| formula | symmetry | system | theory | electron affinity [eV] | measured |
|---|---|---|---|---|---|
| hexagonal Rb3Sb | P63/mmc | (0001) surface, 5.6 Å film | DFT-PBEsol | 1.75 | Rb3Sb (cubic): electron affinity = 1.2 eV (p-type photocathode) |